Calculated properties

## C2H2 on the bare NiAl(110) surface, associative (non-dissociative) adsorption at 1.08 nm⁻²
r2SCAN+rVV10 results
remark: this method missed its lab check
binding energy to the surface (negative if bound): -2.40 eV